DFT results

- silicon vacancy at the molybdenum/silicon-terminated (110) face of MoSi2 in the C11b structure, non-reconstructed surface: r²SCAN (remark: not checked against measurements; this ideal face wouldn't be stable in equilibrium; may not be converged with the cell's size) effective formation energy, measured from the perfectly stoichiometric bulk crystal at 300 °C 1.13 eV
- Si vacancy on the Si termination of C11b-phase WSi2(112), surface atoms displaced to the lowest-energy structure found in the as-cut cell: r²SCAN (remark: not checked against measurements; may depend on the cell's size; this form of the face wouldn't be stable in equilibrium; may not be converged with the cell's size) effective formation energy, measured from the perfectly stoichiometric bulk crystal at 300 °C 0.96 eV
- silicon adatom on the silicon-terminated (110) face of C49-phase ZrSi2, surface atoms displaced to the lowest-energy structure found in the as-cut cell: GGA-PBEsol (remark: not checked against measurements; its lowest form is Si vacancy plus 2 × Si adatom; may not be converged with the cell's size; this form of the face wouldn't be stable in equilibrium) effective formation energy, measured from the perfectly stoichiometric bulk crystal at 300 °C -0.19 eV